Task: estimate the r2SCAN+rVV10 result for MeOH adsorbed on hydroxylated MgO(111), with 13.1 bridging OH per nm² (molecular adsorption, coverage 1.09 nm⁻²) (remark: not checked against measurements).
Answer: adsorption energy E_ads (negative = exothermic) -0.59 eV